## ordered In0.6Al0.4As in Imm2, at the lattice parameters of In3Al2P5
hybrid DFT (HSE06) results
theoretical bandgap: 1.87 eV

## In2Ga4AlP7 in Imm2, +1% uniaxial strain parallel to [100]
r2SCAN+D3(BJ)-ATM results
theoretical bandgap: 1.54 eV

## Mg2SnSiN4 in I-42m
r2SCANh results
theoretical bandgap: 2.55 eV

## RhSi2 in Fm-3m
DFT (r2SCAN) results
theoretical bandgap: 0.00 eV